First-principles data

Within r2SCAN, Sr2PdAs (Pmmn) is found to have a ρ of 5.25 g/cm3, an energy above the lowest-energy combination of other phases of 139 meV/atom, an E_coh per atom of 3.59 eV per atom and a N(E_F) of 0.62 per eV per atom.